Calculated properties

At the r²SCAN level, rhombohedral C3Lu2N6 [R-3c] (uniaxial strain ε = +0.8% along [1-100]) shows a low-frequency dielectric constant of 8.4.
At the PBEsol level, tetragonal AsLuO4 [P4/nbm] shows a low-frequency dielectric constant of 13.1.
According to PBEsol, trigonal Al2BGa3N6 [P3m1] has a low-frequency dielectric constant of 12.5.
At the PBEsol level, CsLiCdS2 [I-4m2] shows a low-frequency dielectric constant of 10.5.
At the PBEsol level, rhombohedral InLaTe2 [R3m] (uniaxial strain ε = +1% along [11-20]) (remark: doubtful) shows a low-frequency dielectric constant of 27.2.
According to PBEsol, Sc3InO6 [R-3] has a low-frequency dielectric constant of 15.0.
According to PBEsol, MgCdPbZnSe4 [I-4] (+1% uniaxial strain along [110]) has a low-frequency dielectric constant of 11.2.
At the PBEsol level, monoclinic Al4BGaP6 [Cm] (remark: doubtful) shows a low-frequency dielectric constant of 11.5.